Computed values

formula, space group, functional, remark, net magnetic moment [μB/atom]
Os₂Ti₅O₂, #123, r2SCAN, -, 0.0
Sr₄NaGeSe₄, #81, r2SCAN, -, 0.0
GdAg8Hg15BeB7Se32, P2, r2SCAN+rVV10, the magnetic order is undecided, 0.1
AgLaO₃, #62, r2SCAN, -, 0.0
Mo₇VGe₆Si₁₀, #51, r2SCAN, -, 0.0
CoTc₃Th₂Si₄, #72, r2SCAN, -, 0.0
NbTaC, #11, r2SCAN, -, 0.0
Hg₃Ir₃Sc₄, #123, r2SCAN, -, 0.0
Au₃LuSm₂Sb₄, #122, r2SCAN, 4f moments left out, 0.0
MgNH₂F, #25, r2SCAN, -, 0.0
BiK₃Cl₆, #14, HSEsol, -, 0.0
Zr11Rh4B25, P-3m1, r2SCAN, -, 0.0
Zn₂Ni₂Ge, #164, r2SCAN, -, 0.0
RuB₁₄₄O₂₃, #156, r2SCAN, -, 0.0
Ti₃FeO₇, #2, r2SCAN, -, 0.0
Li5Be2Mo8Si14N32, P-3m1, r2SCAN+rVV10, -, 0.0
CaRb₂F₄, #139, r2SCAN, -, 0.0
Al₃Na₉Sb₂As₄, #72, r2SCAN+rVV10, -, 0.0
Al₂Hf₇Y₂Ca₃Te₅, #139, PBEsol, -, 0.0
Ac2O3, R-3c, HSE06, -, 0.0
ScMg₂AgTe₄, #121, r2SCAN, -, 0.0
TaHf₂LuC₄, #166, r2SCAN, the magnetic order is undecided, 0.0
Heusler Ru2TaGa, Fm-3m, r2SCAN, -, 0.0
Ir₆Ba₃RbO₁₉, #146, r2SCAN, -, 0.0
ordered In₀.₈₇₅Ga₀.₁₂₅S, #6, r2SCAN+rVV10, -, 0.0
Pt2BrCl3, Cmc21, HSE06, -, 0.0
Pt₂₁Co₃Tm₈, #139, r2SCAN, 4f moments left out; the magnetic order is undecided, 0.2
Ta₂SrO₆, #225, HSE06, -, 0.0
Zr₉In₆N₁₃, #160, r2SCAN, -, 0.0
InZn₄Mg₁₁S₁₆, #121, r2SCAN, -, 0.0
SrMo2(PO4)3, P-1, r2SCAN+U, -, 0.0
ThZnAsN, R-3m, r2SCAN, -, 0.0